DFT results

hybrid DFT (HSE06) predicts that MnN (P-62m) has a net magnetization of 1.85 μ_B/atom. HSE06+D3(BJ) gives ZrTe2 (R-3m) (+1% biaxial strain in the (0001) plane, other dimensions held) (remark: without LO-TO splitting) a top zone-centre optical mode of 230 cm^-1.